Calculated properties

Formula & Symmetry & Theory & Energy of mixing from BaSI and BaSeI in the C2/m structure [meV/atom] \\
\hline
Ba$_{2}$I$_{2}$SSe & #5 & r²SCAN+SOC & 8.547 \\